Computed values

Task: estimate the rev-vdW-DF2//r2SCAN+rVV10 result for the reaction (O)2Si(OEt)2* + H2O → (O)2Si(OH)(OEt)* + EtOH (co-reactant's ligand exchange; following O-H* + Si(OEt)4 → O-Si(OEt)3* + EtOH and then O-H* + O-Si(OEt)3* → (O)2Si(OEt)2* + EtOH; the grafted Si is bonded to two O of the surface) on OH-terminated amorphous SiO2 (4.1 OH nm⁻²) (cell area 1.45 nm²) (remark: not checked against measurements; one patch of a glass that a learned potential made).
Answer: adsorption energy before reaction (negative if bound) -0.47 eV, reaction energy (from the separated reactants to the separated products) 0.26 eV, reaction energy (from the separated reactants to the separated products, at the best site found) 0.03 eV, reaction energy (from the separated reactants to the adsorbed products, before desorption) -0.44 eV and desorption energy of the gaseous product 0.70 eV